{"formula": "(100)-oriented Si0.5Ge0.5 with a 2×1 surface whose dimer atoms each carry one H", "case": "etch step (*Ge)SiH3 → *GeH + SiH2(g) (SiH2 leaving; once the site has reacted with 2 H2), starting coordination of the Si site: 3 H at 1.48, 1.48, 1.49 Å + 1 Ge at 2.39 Å, scissile bonds 1.48 and 2.39 Å, A_cell = 1.22 nm²", "xc": "RPBE//r²SCAN+rVV10", "remark": "r2SCAN+rVV10 missed its lab check on desorption; may include the relief of strain in an etched pit; one random arrangement of the alloy", "reaction energy (to the separated products) [eV]": 2.22}
{"formula": "dissociation of adsorbed CH3CCH2N(CH3)CH3 into adsorbed CH3CCHN(CH3)CH3 and H on the Al/Ni-terminated NiAl(110) surface", "xc": "r²SCAN+rVV10//rev-vdW-DF2", "remark": "not checked against measurements", "reaction energy (each species adsorbed separately) [eV]": -0.38}
{"formula": "HCOOH(ads) → CHOH(ads) + O(ads) on Rh(111) at a Cl precoverage of 6.0 nm⁻²", "case": "1.01 nm² of surface per periodic cell", "xc": "RPBE//rev-vdW-DF2", "remark": "not checked against measurements", "reaction energy (each species adsorbed separately) [eV]": 0.96}
{"formula": "clean Ru(0001)", "case": "reaction Hf(NMe2)4 → Hf(NMe2)3* + NMe2* (Hf(NMe2)4 = tetrakis(dimethylamido)hafnium) at a full inhibitor layer of trimethylamine (bound by NMe3 → C3H8N* + ½ H2; 3.2 per nm²), less one molecule per cell,, cell footprint 1.57 nm²", "xc": "rev-vdW-DF2//r²SCAN+rVV10", "remark": "not checked against measurements; the inhibitors move aside, over an unknown barrier", "reaction energy (from the separated reactants to the adsorbed products) [eV]": -0.24}